dissociation step *CH3C(C)NC → *CH3CC + *CN on the (110) facet of CoAl terminated by both Al and Co; rev-vdW-DF2 (remark: this method missed its lab check; the program warned about an electronic state); E_TS − E_IS, with the adsorbed reactant as initial state 0.79 eV
non-polar orthorhombic HfO2 (space group Pbcn) doped with 18.8 cat.% Sn, fully relaxed, single Hf26Sn6O64 SQS; r2SCAN+rVV10; cell volume normalized per cation site 36.24 Å³